{"formula": "Hf4Te7Se", "case": "sheet", "xc": "DFT-HSE06", "remark": "doubtful: it includes the strain energy of another functional's geometry", "mixing enthalpy ΔH_mix with respect to HfSe2 and HfTe2 in the same 2D structure [meV/atom]": -0.864}